cluster of 5 Ir atoms on the bare (0001) surface of α-Al2O3, lowest heaped or upright form by r²SCAN+rVV10 → shortest intracluster Ir–Ir distance 2.35 Å, closest contact with a surface O atom 2.12 Å, Σq_Bader over the cluster atoms -0.44 e, Hirshfeld net spin population N↑ − N↓ of the cluster 4.8 μB, cluster–support adhesion energy, E_adh (gas-phase cluster fixed in the adsorbed geometry as reference, positive for binding) 6.69 eV
a 2-atom Ir cluster on W(110), with half a layer of O in threefold hollows (2×1), lowest form found, including any reaction with the surface by r²SCAN+rVV10 (remark: it reacts with the surface, and a lower structure may well be missing) → shortest intracluster Ir–Ir distance 2.78 Å, closest contact with a surface W atom 2.39 Å, Σq_Bader over the cluster atoms -1.23 e, Hirshfeld net spin population N↑ − N↓ of the cluster 0.0 μB, cluster–support adhesion energy, E_adh (gas-phase cluster fixed in the adsorbed geometry as reference, positive for binding) 9.92 eV
a 4-atom Ir cluster on Cu(100), lowest heaped or upright form by r²SCAN+rVV10 → shortest intracluster Ir–Ir distance 2.41 Å, closest contact with a surface Cu atom 2.44 Å, Σq_Bader over the cluster atoms -0.83 e, Hirshfeld net spin population N↑ − N↓ of the cluster 2.7 μB, cluster–support adhesion energy, E_adh (gas-phase cluster fixed in the adsorbed geometry as reference, positive for binding) 10.54 eV
iridium cluster (n = 3) on a bare TiN(100) substrate, lowest heaped or upright form by r²SCAN+rVV10 → shortest intracluster Ir–Ir distance 2.38 Å, closest contact with a surface N atom 1.96 Å, Σq_Bader over the cluster atoms -1.30 e, Hirshfeld net spin population N↑ − N↓ of the cluster 0.0 μB, cluster–support adhesion energy, E_adh (gas-phase cluster fixed in the adsorbed geometry as reference, positive for binding) 8.77 eV